HSE06 gives In4NP2Sb [P-4m2, No. 115] a frequency of the lowest Γ-point optical mode (negative values denote imaginary frequencies) of 40.43 cm^-1.
r²SCAN predicts that B5PAsSb3 [R3m, No. 160] (-0.75% biaxial strain in the (10-10) plane) has a frequency of the lowest Γ-point optical mode (negative values denote imaginary frequencies) of 72.73 cm^-1.